First-principles data

Formula  Space group  Functional  Bulk elastic modulus [GPa]  experiment
GeTe  R-3m  r2SCAN+rVV10  28  GeTe (R3m): bulk modulus = 49.9 GPa
CuScSiSe4  I-4  r2SCAN+rVV10  44  -
Nb2Pb2C  P-3m1  r2SCAN meta-GGA  55  -
A15 Nb3Au  -  DFT (PBE)  183  -
CrF3  Im-3  r2SCAN+U  50  CrF3 (R-3c): bulk modulus = 29.2 GPa
SrB4O7  Cm  r2SCAN meta-GGA  107  -
TaNi8  I4/mmm  DFT (PBE)  208  -
Heusler Co2TiAl  -  r2SCAN meta-GGA  173  -
Li2MgPb  F-43m  r2SCAN meta-GGA  34  -
Pb4O(BO3)(PO4)  P2_1/c  r2SCAN+rVV10  58  -
LiScSi2O6  C2/c  r2SCAN meta-GGA  112  bulk modulus = 111 GPa (clinopyroxene HT-C2/c)
Th2Se3S  Pmc2_1  r2SCAN+rVV10  95  -
LaTiF7  Pmmn  r2SCAN+rVV10  42  -
dolomite-type SrMg(CO3)2  -  r2SCAN meta-GGA  90  -
TlBaInThTe5  Cmc2_1  r2SCAN+rVV10  26  -
Cs3NaPb8O18  R-3m  r2SCAN+rVV10  43  -